## the gas-phase protolysis CuI + H2O2 → Cu(OOH) + HI
PW6B95-D3(BJ)//ωB97X-D3(BJ) results
remark: the same calculation in ωB97M-V missed its lab check on transition metals' reaction enthalpies
reaction enthalpy at 298 K: 160.3 kJ/mol

## the gas-phase silylation ReCl5 + Si2H6 → Re(SiH3)Cl4 + SiH3Cl
CCSD(T)//ωB97X-D3(BJ) results
remark: not checked against measurements; strong spin-orbit coupling is left out
reaction enthalpy at 298 K: -62.8 kJ/mol

## the gas-phase protolysis MoI4 + H2O2 → Mo(OOH)I3 + HI
r2SCAN-D4//ωB97X-D3(BJ) results
remark: the same calculation in ωB97M-V missed its lab check on transition metals' reaction enthalpies
reaction enthalpy at 298 K: -0.3 kJ/mol

## the gas-phase protolysis SiH(N(CH3)2)(OH)2 + H2O → Si(N(CH3)2)(OH)3 + H2
PBE0-D3(BJ)//ωB97X-D3(BJ) results
reaction enthalpy at 298 K: -101.5 kJ/mol

## the gas-phase ligand exchange HfH3Cl + SiH4 → HfH4 + SiH3Cl
r2SCAN-D4//ωB97X-D3(BJ) results
remark: not checked against measurements
reaction enthalpy at 298 K: 142.9 kJ/mol

## gas-phase formation of Mo(NH2)3Cl and HCl from Mo(NH2)2Cl2 and NH3 by protonolysis
CCSD(T)//ωB97X-D3(BJ) results
remark: the same calculation in ωB97M-V missed its lab check on transition metals' reaction enthalpies
reaction enthalpy at 298 K: 71.4 kJ/mol

## vapor-phase conversion of SiH(CH3)3 and SiH4 into SiH2(CH3)2 and SiH3CH3 by exchange of ligands
PBE0-D3(BJ)//ωB97X-D3(BJ) results
remark: not checked against measurements
reaction enthalpy at 298 K: 3.8 kJ/mol

## vapor-phase conversion of GaF3 and In(CH3)3 into Ga(CH3)F2 and In(CH3)2F by exchange of ligands
ωB97M-V//ωB97X-D3(BJ) results
remark: not checked against measurements
reaction enthalpy at 298 K: -62.7 kJ/mol
Gibbs energy of reaction at 100 °C and 1 bar: -65.3 kJ/mol
Gibbs energy of reaction at 200 °C and 1 bar: -66.0 kJ/mol
Gibbs energy of reaction at 300 °C and 1 bar: -66.6 kJ/mol
Gibbs energy of reaction at 400 °C and 1 bar: -67.2 kJ/mol

## gas-phase protolysis Nb((CH3)3CN)(N(CH3)2)3 + HI → Nb((CH3)3CN)(N(CH3)2)2I + HN(CH3)2
ωB97M-V//ωB97X-D3(BJ) results
remark: this method missed its lab check on transition metals' reaction enthalpies
reaction enthalpy at 298 K: -97.1 kJ/mol
Gibbs energy of reaction at 100 °C and 1 bar: -108.9 kJ/mol
Gibbs energy of reaction at 200 °C and 1 bar: -111.7 kJ/mol
Gibbs energy of reaction at 300 °C and 1 bar: -114.2 kJ/mol
Gibbs energy of reaction at 400 °C and 1 bar: -116.6 kJ/mol

## vapor-phase conversion of TiHBr3 and SiH4 into TiH2Br2 and SiH3Br by exchange of ligands
ωB97M-V//ωB97X-D3(BJ) results
remark: not checked against measurements
reaction enthalpy at 298 K: 104.4 kJ/mol
Gibbs energy of reaction at 100 °C and 1 bar: 95.2 kJ/mol
Gibbs energy of reaction at 200 °C and 1 bar: 92.1 kJ/mol
Gibbs energy of reaction at 300 °C and 1 bar: 88.8 kJ/mol
Gibbs energy of reaction at 400 °C and 1 bar: 85.3 kJ/mol

## the gas-phase abstraction Ir(EtCp)(CO)2 + CH3 → Ir(cyclo[C(CHCH3)CHCHCHCH])(CO)2 + CH4
PBE0-D3(BJ)//ωB97X-D3(BJ) results
remark: the same calculation in ωB97M-V missed its lab check on transition metals' reaction enthalpies
reaction enthalpy at 298 K: -72.9 kJ/mol

## gas-phase protolysis Pt(MeCp)(CH3)3 + CH3SH → Pt(CH3S)(MeCp)(CH3)2 + CH4
PW6B95-D3(BJ)//ωB97X-D3(BJ) results
remark: the same calculation in ωB97M-V missed its lab check on transition metals' reaction enthalpies
reaction enthalpy at 298 K: -79.2 kJ/mol

## gas-phase abstraction from CoH(PF3)4 by OH to form Co(PF3)4 and H2O
r2SCAN-D4//ωB97X-D3(BJ) results
remark: the same calculation in ωB97M-V missed its lab check on transition metals' reaction enthalpies
reaction enthalpy at 298 K: -180.5 kJ/mol

## gas-phase formation of Zr(OOH)F3 and HF from ZrF4 and H2O2 by protonolysis
CCSD(T)//ωB97X-D3(BJ) results
remark: the same calculation in ωB97M-V missed its lab check on transition metals' reaction enthalpies
reaction enthalpy at 298 K: 18.6 kJ/mol

## the gas-phase protolysis MoOCl3 + (CH3)3CNH2 → MoO((CH3)3CNH)Cl2 + HCl
PBE0-D3(BJ)//ωB97X-D3(BJ) results
remark: the same calculation in ωB97M-V missed its lab check on transition metals' reaction enthalpies
reaction enthalpy at 298 K: 1.6 kJ/mol

## homogeneous gas-phase step Co(2,4-pentanedionate)2 + OH ⟶ Co(CH3C(O)CHC(CH2)O)(2,4-pentanedionate) + H2O, acac: acetylacetonate
ωB97M-V//ωB97X-D3(BJ) results
remark: this method missed its lab check on transition metals' reaction enthalpies
reaction enthalpy at 298 K: -95.6 kJ/mol
Gibbs energy of reaction at 100 °C and 1 bar: -99.2 kJ/mol
Gibbs energy of reaction at 200 °C and 1 bar: -100.5 kJ/mol
Gibbs energy of reaction at 300 °C and 1 bar: -101.9 kJ/mol
Gibbs energy of reaction at 400 °C and 1 bar: -103.3 kJ/mol

## gas-phase silylation Ru(CH2CHCH2)2(COD) + SiH4 → Ru(CH2CHCH2)(SiH3)(COD) + CH3CHCH2, cod: 1,5-cyclooctadiene
r2SCAN-D4//ωB97X-D3(BJ) results
remark: not checked against measurements
reaction enthalpy at 298 K: 15.9 kJ/mol

## vapor-phase conversion of W(CH3)F5 and Al(CH3)3 into W(CH3)2F4 and Al(CH3)2F by exchange of ligands
PBE0-D3(BJ)//ωB97X-D3(BJ) results
remark: not checked against measurements
reaction enthalpy at 298 K: -76.6 kJ/mol

## the gas-phase oxidative addition Rh(hfac)(CO) + HCl → RhH(hfac)Cl(CO), hfac: hexafluoroacetylacetonate
PW6B95-D3(BJ)//ωB97X-D3(BJ) results
remark: the same calculation in ωB97M-V missed its lab check on transition metals' reaction enthalpies
reaction enthalpy at 298 K: -102.1 kJ/mol

## gas-phase abstraction from SiH3N(CH3)2 by CF3 to form SiH2N(CH3)2 and CHF3
PW6B95-D3(BJ)//ωB97X-D3(BJ) results
reaction enthalpy at 298 K: -71.4 kJ/mol

## vapor-phase conversion of NbF5 and SiCl(CH3)3 into NbClF4 and SiF(CH3)3 by exchange of ligands
ωB97M-V//ωB97X-D3(BJ) results
remark: not checked against measurements
reaction enthalpy at 298 K: -8.2 kJ/mol
Gibbs energy of reaction at 100 °C and 1 bar: -11.5 kJ/mol
Gibbs energy of reaction at 200 °C and 1 bar: -12.3 kJ/mol
Gibbs energy of reaction at 300 °C and 1 bar: -13.0 kJ/mol
Gibbs energy of reaction at 400 °C and 1 bar: -13.7 kJ/mol

## gas-phase formation of TaBr3I2 and HBr from TaBr4I and HI by protonolysis
PW6B95-D3(BJ)//ωB97X-D3(BJ) results
remark: the same calculation in ωB97M-V missed its lab check on transition metals' reaction enthalpies
reaction enthalpy at 298 K: 8.6 kJ/mol

## gas-phase protolysis Hf(N(CH3)2)4 + (CH3)2NNH2 → Hf(CH3N(CH3)NH)(N(CH3)2)3 + HN(CH3)2
PW6B95-D3(BJ)//ωB97X-D3(BJ) results
remark: the same calculation in ωB97M-V missed its lab check on transition metals' reaction enthalpies
reaction enthalpy at 298 K: -38.7 kJ/mol

## the gas-phase protolysis Ti(CH3O)2Cl2 + CH3OH → Ti(CH3O)3Cl + HCl
CCSD(T)//ωB97X-D3(BJ) results
remark: the same calculation in ωB97M-V missed its lab check on transition metals' reaction enthalpies
reaction enthalpy at 298 K: 12.5 kJ/mol

## the gas-phase protolysis ScBrF2 + HF → ScF3 + HBr
PW6B95-D3(BJ)//ωB97X-D3(BJ) results
remark: the same calculation in ωB97M-V missed its lab check on transition metals' reaction enthalpies
reaction enthalpy at 298 K: -13.6 kJ/mol

## vapor-phase conversion of RuH(O)F3 and BH3 into RuH2(O)F2 and BH2F by exchange of ligands
PW6B95-D3(BJ)//ωB97X-D3(BJ) results
remark: not checked against measurements; a species has a lower, rearranged form
reaction enthalpy at 298 K: -189.1 kJ/mol

## gas-phase formation of WO2BrCl and HCl from WO2Cl2 and HBr by protonolysis
PBE0-D3(BJ)//ωB97X-D3(BJ) results
remark: the same calculation in ωB97M-V missed its lab check on transition metals' reaction enthalpies
reaction enthalpy at 298 K: -3.2 kJ/mol

## vapor-phase conversion of Al(C2H5)F2 and Zn(C2H5)2 into Al(C2H5)2F and Zn(C2H5)F by exchange of ligands
PBE0-D3(BJ)//ωB97X-D3(BJ) results
remark: not checked against measurements
reaction enthalpy at 298 K: 72.8 kJ/mol

## gas-phase formation of TaBr2I3 and HBr from TaBr3I2 and HI by protonolysis
PBE0-D3(BJ)//ωB97X-D3(BJ) results
remark: the same calculation in ωB97M-V missed its lab check on transition metals' reaction enthalpies
reaction enthalpy at 298 K: 8.6 kJ/mol

## vapor-phase conversion of BHBr2 and AlH3 into BH2Br and AlH2Br by exchange of ligands
r2SCAN-D4//ωB97X-D3(BJ) results
remark: not checked against measurements
reaction enthalpy at 298 K: -83.9 kJ/mol

## gas-phase reaction NiCl2 + (CH3)2NNH2 → Ni(CH3N(CH3)NH)Cl + HCl
ωB97M-V//ωB97X-D3(BJ) results
remark: this method missed its lab check on transition metals' reaction enthalpies; a ground state's spin is unsure
reaction enthalpy at 298 K: 41.3 kJ/mol
Gibbs energy of reaction at 100 °C and 1 bar: 42.3 kJ/mol
Gibbs energy of reaction at 200 °C and 1 bar: 42.3 kJ/mol
Gibbs energy of reaction at 300 °C and 1 bar: 42.2 kJ/mol
Gibbs energy of reaction at 400 °C and 1 bar: 42.0 kJ/mol

## gas-phase ligand exchange TiCpCl3 + Al(CH3)3 → Ti(CH3)Cl3 + Al(CH3)2Cp
ωB97M-V//ωB97X-D3(BJ) results
remark: not checked against measurements
reaction enthalpy at 298 K: 94.3 kJ/mol
Gibbs energy of reaction at 100 °C and 1 bar: 93.9 kJ/mol
Gibbs energy of reaction at 200 °C and 1 bar: 93.6 kJ/mol
Gibbs energy of reaction at 300 °C and 1 bar: 93.1 kJ/mol
Gibbs energy of reaction at 400 °C and 1 bar: 92.6 kJ/mol